RuLuB$_4$ [Pbam, orthorhombic], geometry optimized at the r²SCAN level, axis convention c < a < b / r2SCAN + Boltzmann transport with a constant mean free path (remark: not checked against measurements) / orbital contribution to the transverse MR ratio (3-axis avg., B·λ = 100 T·nm): 1.1 % / orbital contribution to the transverse MR ratio (3-axis avg., B·λ = 1000 T·nm): 38 % / longitudinal orbital MR ratio [ρ(B) − ρ(0)]/ρ(0) at Bℓ = 100 T nm, three-axis mean: 0.29 % / longitudinal orbital MR ratio [ρ(B) − ρ(0)]/ρ(0) at Bℓ = 1000 T nm, three-axis mean: 7.2 %